Computed values

1. monoclinic AlB₅N₅P (space group Cm), [100], [010] shear strain component = +2.25%: PBE+D3(BJ) average nearest-neighbor distance ⟨dNN⟩ 1.516 Å, smallest first-neighbour distance of nitrogen 1.430 Å, d_max from N to its first coordination shell 1.475 Å
2. ScInO3 (space group R3c), +1.5% biaxial strain in the (10-10) plane, other dimensions held: DFT-PBEsol average nearest-neighbor distance ⟨dNN⟩ 2.093 Å, smallest first-neighbour distance of oxygen 2.076 Å, d_max from O to its first coordination shell 2.296 Å
3. Bi2Te3-type In₂Te₃, +2.4% equibiaxial strain in (0001), other strain components zero: PBE+D3(BJ) average nearest-neighbor distance ⟨dNN⟩ 2.987 Å, smallest first-neighbour distance of tellurium 2.939 Å, d_max from Te to its first coordination shell 3.181 Å
4. orthorhombic RbNbWO₆ (space group Imma), same cell size and shape as CsNbWO₆: DFT-PBEsol average nearest-neighbor distance ⟨dNN⟩ 2.050 Å, mean distance d_avg of the 18 nearest atoms from the Rb site 3.581 Å
5. Pb3Ta3C4Ge2 (space group P3m1), on the lattice of Sn3Ta3C4Ge2: rev-vdW-DF2 average nearest-neighbor distance ⟨dNN⟩ 2.194 Å, average distance from the Pb site to its first coordination shell 2.296 Å
6. orthorhombic VMoCo₂Si₂ (space group Pmn2₁), +1.5% equibiaxial strain in (001), other strain components zero: DFT-PBEsol average nearest-neighbor distance ⟨dNN⟩ 2.340 Å, smallest first-neighbour distance of vanadium 2.540 Å, d_max from V to its first coordination shell 3.224 Å
7. rhombohedral BiFe₂AlO₆ (space group R3), -2.4% equibiaxial strain in (0001), other strain components zero: DFT-PBE average nearest-neighbor distance ⟨dNN⟩ 1.954 Å, smallest first-neighbour distance of aluminum 1.926 Å, d_max from Al to its first coordination shell 1.938 Å
8. orthorhombic FeCoNi₂ (space group Pmm2), +2.4% equibiaxial strain in (010), other strain components zero: DFT-PBEsol average nearest-neighbor distance ⟨dNN⟩ 2.486 Å, smallest first-neighbour distance of cobalt 2.476 Å, d_max from Co to its first coordination shell 2.528 Å
9. Ta2O5 (space group Pmmn), +1% biaxial strain in the (001) plane, other dimensions held: DFT-PBE average nearest-neighbor distance ⟨dNN⟩ 1.939 Å, smallest first-neighbour distance of tantalum 1.898 Å, d_max from Ta to its first coordination shell 2.246 Å
10. tetragonal YOI (space group P4/nmm), same cell size and shape as BiOI: PBE+D3(BJ) average nearest-neighbor distance ⟨dNN⟩ 2.642 Å, mean distance d_avg of the 4 nearest atoms from the Y site 2.263 Å
11. tetragonal CrTaO₄ (space group I4₁md), +2.4% equibiaxial strain in (110), other strain components zero: DFT-PBEsol average nearest-neighbor distance ⟨dNN⟩ 1.971 Å, smallest first-neighbour distance of tantalum 1.941 Å, d_max from Ta to its first coordination shell 2.053 Å
12. monoclinic ordered In₀.₅Ga₁.₅O₃ (space group Cm), -3% equibiaxial strain in (010), other strain components zero: DFT-PBE average nearest-neighbor distance ⟨dNN⟩ 1.879 Å, smallest first-neighbour distance of gallium 1.823 Å, d_max from Ga to its first coordination shell 2.106 Å
13. HfTiO4 (space group R-3m), on the lattice of HfZrO4: DFT-PBEsol average nearest-neighbor distance ⟨dNN⟩ 2.124 Å, mean distance d_avg of the 8 nearest atoms from the Ti site 2.146 Å
14. clinoenstatite (MgSiO3) (space group P21/c), +3.6% uniaxial strain along [100], other dimensions held: DFT-PBEsol average nearest-neighbor distance ⟨dNN⟩ 1.710 Å, smallest first-neighbour distance of oxygen 1.604 Å, d_max from O to its first coordination shell 1.695 Å
15. rhombohedral ordered Ga₀.₅Al₀.₅N (space group R3m), [112̄0], [11̄00] shear strain component = +2.25%: DFT-PBEsol average nearest-neighbor distance ⟨dNN⟩ 1.902 Å, smallest first-neighbour distance of nitrogen 1.888 Å, d_max from N to its first coordination shell 1.956 Å
16. orthorhombic Al₂NAs (space group Pmn2₁), +2% strain along the [100] axis, no transverse cell relaxation: DFT (LDA) average nearest-neighbor distance ⟨dNN⟩ 2.027 Å, smallest first-neighbour distance of aluminum 1.905 Å, d_max from Al to its first coordination shell 2.000 Å